First-principles data

According to hybrid DFT (HSE06), a sulfur substitutional adjacent to an antimony substitutional in Si (charge 0, spin 1/2, about C3v symmetry, nucleus: Si with 4 Si at 2.35 to 2.37 Å, 3.75 Å from the atom with the most spin, mean of 6 alike) (remark: the cell is far too small for this state; the isotropic part lacks core polarization) has an isotropic ²⁹Si hyperfine coupling a of -16.1 MHz and an axial ²⁹Si hyperfine coupling b (A∥ = a + 2b) of -0.75 MHz. At the r2SCAN on HSE06 geometries level, Cl on C's site next to vanadium (V, which isn't a vacancy) on Si's site in 4H-SiC (P63mc) (4H polytype, charge -1, spin 3/2, on the hexagonal site of C and the hexagonal site of Si, about Cs symmetry, nucleus: Si with 4 C at 1.84 to 1.91 Å, 2.78 Å from the atom with the most spin) (remark: the isotropic part lacks core polarization) shows an isotropic ²⁹Si hyperfine coupling a of -10.4 MHz and an axial ²⁹Si hyperfine coupling b (A∥ = a + 2b) of 0.81 MHz.